Crystal, Symmetry, Case, Method, Remark, Result
wurtzite-type Al₀.₇₅Y₀.₂₅N(0001) capacitor with C-terminated TaC(111) electrodes at zero bias, -, "single-domain film of 8 cation layers, zigzag-chain ordering of the minority cation, abrupt interfaces, rocksalt TaC coherently strained to the film", RPBE on r2SCAN+rVV10 geometries, not checked against measurements; the electrode is strained by up to 6.2%, out-of-plane electric field in the film (negative if it opposes the polarization) 4.7 MV/cm
amorphous indium-gallium oxide (1:1 In:Ga), -, "O atom (bonded to 2 In and 2 Ga; to 1 In and 2 Ga without the defect; 4.00 Å from the defect) at interstitial H (charge +1; as a hydroxyl; nearest metals Ga at 2.5 Å, In at 2.7 Å, In at 2.7 Å, Ga at 2.8 Å and In at 3.1 Å)", HSE06 on r2SCAN geometries, such values missed their lab check; a learned potential made the glass, quadrupole coupling C_Q of ¹⁷O 3.73 MHz
a-InGaZnO (In:Ga:Zn = 3:1:1), -, "Zn atom (bonded to 4 O at 1.87 to 1.98 Å), sample 8, generated by quenching, no defect introduced", r2SCAN meta-GGA, such values missed their lab check; a learned potential made the glass, quadrupole coupling C_Q of ⁶⁷Zn -14.7 MHz; field-gradient asymmetry η 0.50
Si dangling bond back-bonded to two Si and one O near the HfSiO₄/Si(001) interface, -, "0.7 Å into the Si from interface 1, the upper (001) face of Si against HfSiO4, total charge 0, reaction: Si• + HCl → Si-Cl + H", r2SCAN meta-GGA, one path at one site in one model; not checked against measurements, reaction energy from separated reactants to separated products 0.59 eV
β-Si3N4(0001) with 6.0 Cl and 6.0 NH per nm², -, "etch step (*N)2(*NH)SiCl + H2O(g) → (*N)(*NH)SiCl(OH) + *NH (H2O breaking the Si-N back bond (to *N)), 1.50 nm² cell", HSE06-D3(BJ)//r2SCAN+rVV10 with a ωB97M-V cluster correction, not checked against measurements, adsorption energy before reaction (negative if bound) -0.15 eV; reaction energy (from the separated reactants to the product) 0.57 eV
ZrSiO4, I41/amd, "Y on Zr's site next to a vacancy of O, charge -1, atom: Si with 3 O at 1.67 to 1.69 Å, 1.4 Å from the defect", PBEsol ΔSCF on r2SCAN geometries, such values missed their lab check; the frozen core may make Si's shifts 10 to 20% too large, core-level Si 2p binding-energy shift (relative to the perfect crystal) -1.31 eV
outward migration of boron at the Al/Rh-terminated (110) surface of RhAl, -, "boron at 1.3 atoms/nm², resurfacing from the most favorable site at most 2.15 Å deep to the most favorable surface site", BEEF-vdW + harmonic transition-state theory on rescaled rev-vdW-DF2 geometries and vibrations, "not checked against measurements; run without spin, though it may be magnetic", log10 of the rate constant in s⁻¹ (200 °C) 12.0; log10 of the rate constant in s⁻¹ (300 °C) 12.1; log10 of the rate constant in s⁻¹ (400 °C) 12.2
MgZnO2 (Pmc21) with Mo on 12.5% of the Zn sites (2.6×10²¹ cm⁻³), -, "ordered alloy, periodic array of neutral dopants, at the undoped r2SCAN lattice, second-lowest competing form, site symmetry 1", r2SCAN meta-GGA, not checked against measurements, energy relative to the preferred form with site symmetry m 0.12 eV; mean nearest-neighbor distance of Mo 2.123 Å; shortest nearest-neighbor distance of Mo 2.065 Å; longest nearest-neighbor distance of Mo 2.248 Å; displacement of Mo from the lattice site 0.28 Å; magnetic moment per dopant 3.81 μB
monoclinic zirconium oxide, P2₁/c, "Nb dopant on a Zr site complexed with a Sr dopant on a Zr site, charge 0, spin 1/2, about C1 symmetry, nucleus: Zr with 7 O at 2.03 to 2.48 Å, 2.04 Å from the atom with the most spin", DD-PBE0 on HSE06 geometries, this charge is never the stable one; the isotropic part is numerically unsure by about 3 MHz; the isotropic part lacks core polarization, isotropic ⁹¹Zr hyperfine coupling a 13.7 MHz
rearranged form of α-cristobalite SiO2(101) with NH2, -, "recoil ejection of Si(NH2) from the surface, Si(NH₂) with 3 Si-O bonds to the surface given 25.7 eV of translational energy straight out along the normal, its Si starting 2.35 Å under the highest atom, single run in a 1.63 nm² cell at 0 K", r2SCAN molecular dynamics, -, gain in potential energy (at 5.1 fs) 2.98 eV; gain in potential energy (at 10.35 fs) 7.77 eV; gain in potential energy (at 16.9 fs) 12.23 eV; gain in potential energy (at 24.75 fs) 14.95 eV; gain in potential energy (at 33.48 fs) 16.78 eV; gain in potential energy (at 43.61 fs) 18.02 eV
reaction Ir(hfac)(CO)2(g) + 15/2 O3(g) → Ir(s) + 5/2 CF2O(g) + 9/2 CO2(g) + 15/2 O2(g) + HF(g), -, hfac: hexafluoroacetylacetonate, r2SCAN+rVV10//rev-vdW-DF2, "this method missed its lab check, putting depositions too far uphill", electronic reaction energy -29.72 eV; reaction free energy with each gas at 1 bar (200 °C) -34.65 eV; reaction free energy with each gas at 1 bar (300 °C) -35.68 eV; reaction free energy with each gas at 1 bar (400 °C) -36.68 eV
C diffusion along the coherent interface of Ir(111) with Ru(0001), -, "1:1 coincidence cell, rotation angle 0°, Ru strained by 0.5% and 0.5%", r2SCAN meta-GGA, this method missed its lab check; an idealized interface, energy of the substitutional C above the most stable state of C there 1.91 eV; energy of the interstitial C above the most stable state of C there 0.00 eV
reaction Ni(iPr-dad)2* → Ni(iPr-dad)* + iPr-dad* on Al-terminated Ni2Al3(10-11), -, "iPr-dad: 1,4-diisopropyl-1,4-diazabutadiene", r2SCAN+rVV10//rev-vdW-DF2, "the same calculation in rev-vdW-DF2 missed its lab check; may include the slab's own magnetism; the path may rise further; only an estimate, as no saddle converged", activation barrier from the adsorbed reactant 0.95 eV; energy of the transition state relative to the gas-phase reactant -1.73 eV
α-aluminium oxide, R-3c, "Hg dopant on an Al site, charge +2, spin 1/2, about C1 symmetry, nucleus: O with 3 Al at 1.89 to 2.02 Å and 1 Hg at 2.00 Å, 2.82 Å from the atom with the most spin", r2SCAN on HSE06 geometries, -, quadrupole coupling eQVzz/h of ¹⁷O -9.66 MHz; net spin on the atom (in its Voronoi cell) 0.038 electrons
"oxidation of the Si-Si bond of Si(OH)₂-Si by H₂O₂ with HF in water, on an edge of a ten-atom silicon cage capped with H as on a (100) face (cluster model)", -, "extra explicit H2O: 3, etchant: 1 M and preassociated, oxidation: multistep", PBE0-D3(BJ)/SMD//B3LYP-D4, "this method missed its lab check; in ωB97M-V/SMD it lies below a neighboring minimum, so is no barrier from that side", "Gibbs energy of the first transition state relative to the separated reactants (Si-O forms and H transfer, 25 °C) 64.8 kJ/mol"
Si vacancy near the SiO₂/4H-SiC(11-20) interface, -, "in 4H-SiC, 2.3 Å from interface 1, site coordinated by 4 C", TASK, one site in one model; shallow levels aren't counted; the defect moves or rebonds away from this site; its rebonding leaves an atom further out short of a bond; a broken-symmetry spin state, stable charge with the Fermi level at the VBM of 4H-SiC 2 e; stable charge with the Fermi level at the CBM of 4H-SiC -3 e
Ta₂AlC, P6₃/mmc, Ge dopant on a C site, optB86b-vdW on r2SCAN geometries, not checked against measurements, solution energy (against bulk Ge and diamond) 4.89 eV
"heavily carbon-doped BAs (F-43m, 1.1×10²¹ dopant atoms/cm³ on 3.12% of the arsenic sites)", -, "non-SOC calculation, ordered array of neutral impurities, host at its undoped r2SCAN lattice constants", HSE06 on r2SCAN geometries, not checked against measurements, Fermi level below the valence band edge (undoped host with as many holes in rigid bands) 0.385 eV; density of states at the Fermi level (undoped host with as many holes in rigid bands) 4.7e+21 per eV per cm³
cubic ZnS (F-43m) with I on 1.56% of the S sites (4.0×10²⁰ cm⁻³), -, "periodic array of neutral dopants, at the undoped r2SCAN lattice, no spin-orbit coupling", LAK on r2SCAN geometries, not checked against measurements, "dopant scattering potential for electrons (rms matrix element times cell volume, between states 0.51 Å⁻¹ apart and 0.81 eV from the band edge) 59 eV Å³"
GaAl₇N₈, Cm, "Mn dopant on an Al site, ordered-alloy cell, site 4b, N coordination number 4, mean interatomic distance to these N atoms 1.89 Å", r2SCAN with HSE06 band edges, such peaks were too low in GaN; this method missed its lab check on levels, emission peak if radiative (hole capture at charge -1) 1.97 eV
gaseous Mo(C2H4)(CO)2, -, name: dicarbonyl(ethylene)molybdenum, G0W0@ωB97X-D3(BJ)//ωB97X-D3(BJ), not checked against measurements, "binding energy of occupied level 13 (counted from the highest, with levels of like energy grouped) 19.4 eV; binding energy of occupied level 14 (counted from the highest, with levels of like energy grouped) 23.9 eV; binding energy of occupied level 15 (counted from the highest, with levels of like energy grouped) 33.1 eV"
hydroxyl-covered β-Ga₂O₃(010) surface bearing 5.8 terminal and 5.8 bridging OH groups nm⁻², -, "reaction O-H* + AlCl3 → O-AlCl2* + HCl (first ligand exchange), in-plane supercell area 1.37 nm²", r2SCAN+rVV10, -, zero-point correction to the adsorption energy before reaction 0.04 eV; zero-point correction to the reaction energy (from the separated reactants to the separated products) -0.12 eV
amorphous In-Ga-Zn oxide (In:Ga:Zn = 1:1:4), -, "O atom (bonded to 1 Ga and 3 Zn at 1.83 to 2.32 Å), defect-free, quenched sample 5", r2SCAN meta-GGA, such values missed their lab check; a learned potential made the glass, quadrupole coupling C_Q of ¹⁷O -2.68 MHz; field-gradient asymmetry η 0.43
the reaction HI* → H* + I* on Al-terminated Al3Ta(110) precovered with 6.5 I per nm², -, 1.4 nm² cell, harmonic transition-state theory on optB88-vdW//rev-vdW-DF2, "the same calculation in rev-vdW-DF2 missed its lab check on clean surfaces' barriers; the surface itself rearranges; the layer rearranges into a lower form than its reference; the layer rearranges into a higher form than its reference, and a lower one may exist; an adsorbed state may be short-lived; the layer has a lower arrangement that the search missed; the products may have a lower form, or attract", "log10 of the backward rate constant in s⁻¹ (300 °C, per site at unit coverages) 5.6"